Computed values

When O on Os/Ru/Os(0001) (ε = -1.3%) is calculated with PET-MAD (a learned potential), the O adsorption energy at 1/4 ML is -3.38 eV, the O adsorption energy from 1/4 to 1/2 ML is -3.07 eV, the O adsorption energy from 1/2 to 1 ML is -2.48 eV and the upright O vibration at 1/4 ML is 534 cm⁻¹.
When a -4%-strained yttrium (0001) surface with adsorbed O atoms is calculated with PET-MAD (a learned potential), the O adsorption energy at 1/4 ML is -7.21 eV, the O adsorption energy from 1/4 to 1/2 ML is -7.06 eV, the O adsorption energy from 1/2 to 1 ML is -7.32 eV and the upright O vibration at 1/4 ML is 371 cm⁻¹.
We ran RPA (GPAW) on oxygen on a monolayer of Al on Rh(111) at +0.7% strain and found that its O adsorption energy at 1/4 ML is -4.56 eV.
We ran PET-MAD (a learned potential) on O on Ni/Cu/Ni(111) (ε = +10%) and found that its O adsorption energy at 1/4 ML is -4.21 eV, its O adsorption energy from 1/4 to 1/2 ML is -3.49 eV, its O adsorption energy from 1/2 to 1 ML is -2.01 eV and its upright O vibration at 1/4 ML is 425 cm⁻¹.
We ran r²SCAN (VASP, free layers: 2, k points: 12, layers: 4) on a -1.3%-strained rhenium (0001) surface with adsorbed O atoms and found that its O adsorption energy at 1/4 ML is -3.63 eV, its O adsorption energy from 1/4 to 1/2 ML is -3.49 eV, its change in work function at 1/4 ML is 0.08 eV and its upright O vibration at 1/4 ML is 576 cm⁻¹.
We ran the mean of r²SCAN and BEEF-vdW on atomic oxygen on the Ni monolayer supported on Co/Ru(0001) at a strain of -4% and found that its O adsorption energy at 1/4 ML is -2.28 eV, its O adsorption energy from 1/4 to 1/2 ML is -1.64 eV, its O adsorption energy from 1/2 to 1 ML is -0.329 eV, its change in work function at 1/4 ML is 0.84 eV, its upright O vibration at 1/4 ML is 428 cm⁻¹ and its energy of swapping the top two layers under oxygen is -0.092 eV/atom.
When O on Au(111) is calculated with r²SCAN (VASP, free layers: 2, k points: 12, layers: 4), the O adsorption energy at 1/4 ML is -0.145 eV, the change in work function at 1/4 ML is 0.60 eV and the upright O vibration at 1/4 ML is 386 cm⁻¹.
When O on Mo/Ru/Mo(110) (ε = -4.5%) is calculated with PET-MAD (a learned potential), the O adsorption energy at 1/4 ML is -5.57 eV, the O adsorption energy from 1/4 to 1/2 ML is -4.58 eV, the O adsorption energy from 1/2 to 1 ML is -4.01 eV and the upright O vibration at 1/4 ML is 510 cm⁻¹.
When atomic oxygen on the Tc monolayer supported on Au/Pd(111) at a strain of +4% is calculated with PET-MAD (a learned potential), the O adsorption energy at 1/4 ML is -5.53 eV, the O adsorption energy from 1/4 to 1/2 ML is -4.62 eV, the O adsorption energy from 1/2 to 1 ML is -3.83 eV and the upright O vibration at 1/4 ML is 386 cm⁻¹.
We ran the mean of r²SCAN and BEEF-vdW on a +1%-strained hafnium (0001) surface with adsorbed O atoms and found that its O adsorption energy at 1/4 ML is -6.26 eV, its O adsorption energy from 1/4 to 1/2 ML is -6.09 eV, its O adsorption energy from 1/2 to 1 ML is -5.36 eV, its change in work function at 1/4 ML is -0.29 eV, its upright O vibration at 1/4 ML is 439 cm⁻¹ and its energy of swapping the top two layers under oxygen is 0.00 eV/atom.
When atomic oxygen on the Re monolayer supported on Pt/Au(111) at a strain of +2.9% is calculated with the mean of r²SCAN and BEEF-vdW, the O adsorption energy at 1/4 ML is -4.29 eV, the O adsorption energy from 1/4 to 1/2 ML is -2.67 eV, the O adsorption energy from 1/2 to 1 ML is -2.83 eV, the upright O vibration at 1/4 ML is 369 cm⁻¹ and the energy of swapping the top two layers under oxygen is 1.0 eV/atom.
When O on W/Re/W(110) (ε = -2%) is calculated with PET-MAD (a learned potential), the O adsorption energy at 1/4 ML is -5.06 eV, the O adsorption energy from 1/4 to 1/2 ML is -5.05 eV, the O adsorption energy from 1/2 to 1 ML is -4.54 eV and the upright O vibration at 1/4 ML is 533 cm⁻¹.